DFT results

Formula  System  Method  Remark  Result
(0001)-oriented β-Si$_3$N$_4$ with 6.0 NH$_2$ and 6.0 NH surface species per nm²  band of the scissor of NH2 bonded to Hf and Si (mixed with the scissor of NH2 bonded to Hf; scissor of NH2 bonded to Si; 2 modes per cell) at the reacting site after the step N-HfCl(NH2)2* + NH3 → N-Hf(NH2)3* + HCl (earlier: HfCl4 binds at N-H and loses Cl as HCl, then NH3 replaces the grafted group's Cl with NH2, releasing HCl (twice)), in-plane cell area of 1.5 nm²  r²SCAN+rVV10  the product may have lower forms  contribution of the assigned motion to the band 52 %
third transition state in the aqueous cleavage of the Si-O bond of Si(OH)3-OB(OH)3⁻ (a cluster model of borosilicate glass) by H3PO4 with H3O⁺  3 further explicit waters, etchant at 1 mol/L, its parts already together, associative path; at this point: Si-O breaks  B3LYP-D4/C-PCM  -  Si–O(leaving group) distance 2.192 Å; abs(ν$_{imag}$) 103 cm-1